RuCoNi2Si8 (space group P4mm) (under biaxial strain of -0.5% in the (001) plane) was studied in PET-OMat-S (machine-learned potential), where its total energy per atom referenced to zero strain equals 0.247 meV/atom and its ⟨σ∥⟩ (tension positive) equals -0.593 GPa.
L12 Pt3In (space group Pm-3m) (-1.6% biaxial strain in the (111) plane) was studied in SevenNet-l3i5 (machine-learned potential), where its total energy per atom referenced to zero strain equals 7.463 meV/atom and its ⟨σ∥⟩ (tension positive) equals -4.710 GPa.
ordered Ta0.5Nb0.5SbO5 (space group Pm) ((100)-plane biaxial strain: +1.5%, cell clamped out of plane) was studied in PET-OMAD-S (machine-learned potential), where its total energy per atom referenced to zero strain equals 8.391 meV/atom and its ⟨σ∥⟩ (tension positive) equals 6.375 GPa.
Within PET-MAD-S 1.6+D3(BJ) (machine-learned potential), InN (under biaxial strain of -1.5% in the (10-10) plane) is found to have a total energy per atom referenced to zero strain of 4.516 meV/atom and a ⟨σ∥⟩ (tension positive) of -3.228 GPa.
Nb2O5 (space group Cmmm) (uniaxial strain ∥ [100]: -1.2%) was studied in revPBE (remark: doubtful: it includes the strain energy of another functional's geometry), where its total energy per atom referenced to zero strain equals 4.006 meV/atom.
Fe6Co (space group C2/m) (uniaxial strain ∥ [001]: -1.5%) was studied in MEAM (force field), where its total energy per atom referenced to zero strain equals 2.597 meV/atom and its uniaxial tensile stress (negative in compression) equals -4.838 GPa.
Within DFT-PBE, SnPbS2 (space group P4/mmm) (+4.5% shear, axes [110] and [001]) is found to have a total energy per atom referenced to zero strain of 3.473 meV/atom and a shearing stress of 0.936 GPa.
orthorhombic NiSi (space group Pnma) (+4.5% shear, axes [100] and [001]) was studied in MACE-MPA-0 (machine-learned potential), where its total energy per atom referenced to zero strain equals 9.863 meV/atom and its shearing stress equals 5.742 GPa.
Within GFN1-xTB (tight binding), ordered Sn0.4Si0.1Ge0.5 (space group Imm2) (uniaxial strain ∥ [010]: +1.5%) is found to have a total energy per atom referenced to zero strain of 0.986 meV/atom and a uniaxial tensile stress (negative in compression) of 0.702 GPa.
Within DFT-PBEsol, In3GaAs2Sb2 (space group Cm) (-1.2% biaxial strain in the (010) plane) is found to have a total energy per atom referenced to zero strain of 2.874 meV/atom and a ⟨σ∥⟩ (tension positive) of -1.145 GPa.
Within PET-MAD-S 1.6 (machine-learned potential), a two-dimensional structure of MoSTe (uniaxially strained by -2% along a shortest lattice vector) is found to have a total energy per atom referenced to zero strain of 3.550 meV/atom and a uniaxial stress as force per unit width (positive for tension) of -1.788 N/m.
HfSiO4 (space group Cmmm) (uniaxial strain ∥ [001]: -0.75%) was studied in DFT-PBE, where its total energy per atom referenced to zero strain equals 0.630 meV/atom and its uniaxial tensile stress (negative in compression) equals -2.756 GPa.